Calculated properties

According to r2SCAN on HSE06 geometries, substitutional N complexed with substitutional Si in Ge (at the measured lattice, charge 0, spin 1/2, about Cs symmetry, nucleus: Ge with 4 Ge at 2.45 Å, 6.17 Å from the atom with the most spin, mean of 2 alike) (remark: the isotropic part lacks core polarization) has a ⁷³Ge isotropic HF parameter a of -8.39 MHz and a ⁷³Ge dipolar hyperfine constant T (A∥ = a_iso + 2T) of -1.13 MHz.
At the optB88-vdW//rev-vdW-DF2 level, AlH3* → AlH2* + H* on θ-CuAl2(101) (Al/Cu-terminated) (remark: the same calculation in rev-vdW-DF2 missed its lab check) shows an activation barrier relative to the adsorbed reactant of 0.25 eV and a transition-state energy relative to the gas-phase reactant of -1.30 eV.
At the r2SCAN+rVV10 with HSE06 band edges level, a B-for-Sb substitution in stibnite Sb2S3 (4c site, 6-fold coordinated by sulfur, average site–S distance 2.84 Å) (remark: a further charge may be stable; a lower state may be missing) shows a q_min (lowest stable charge state) of -2 e.
According to DD-r2SCAN, a C-for-Si substitution complexed with interstitial K in low quartz (SiO2) (ground-state structure at each charge state q) (remark: not checked against measurements) has a relaxation volume of the defect with charge 0 of 30.9 Å^3.
At the rev-vdW-DF2 level, a single Mn adatom on monolayer MoTe2 (remark: the same calculation in r2SCAN+rVV10 missed its lab check on metal adatoms; a closer site of lower spin may have been missed) shows an atomic adsorption energy with respect to the isolated atom (negative means binding) of -0.704 eV.
According to r2SCAN+rVV10, the reaction Se-Se + HCl → Se-Cl + H-Se of one molecule with one Se-Se bond in GeSe2 with an amorphous structure (at one 2.44 Å bond picked as typical, with the attacked Se bonded to 1 Ge and 1 Se, and the leaving Se to 1 Ge and 1 Se at an angle of 93° to the bond, at the transition state) (remark: a learned potential made the glass; other bonds change too; the gap nearly closes, so one determinant may be unreliable) has an imaginary frequency ν‡ with the rest of the glass network frozen of 177 1/cm, an interatomic distance between the attacked and leaving selenium atoms of 3.44 Å, a distance of the molecule's chlorine atom from the attacked selenium atom of 3.13 Å, a separation between the incoming molecule's Cl and the transferred H of 1.58 Å and a distance between the leaving Se and the transferred H of 1.70 Å.
According to binary-encounter-Bethe (BEB) theory on G0W0 levels//ωB97X-D3(BJ), gaseous SiF2 (name: silicon difluoride) (remark: this method missed its lab check) has a maximum total EI cross section of 5.04 Å².
At the r2SCAN+rVV10 level, a freestanding (111)-oriented monoclinic Hf0.5Zr0.5O2 (P21/c) thin film with a thickness of 5 cation layers (Hf and Zr on alternating planes, each surface covered with 3 NH3 per 49 Å² cell) (remark: not checked against measurements; sensitive to the arrangement of H; the k-mesh can miss a band edge) shows an energy from the valence band maximum to the vacuum level (average of both surfaces) of 4.50 eV, an electron affinity referenced to the mean vacuum level of the two surfaces of 0.65 eV and a calculated band gap (counting any surface states) of 3.85 eV.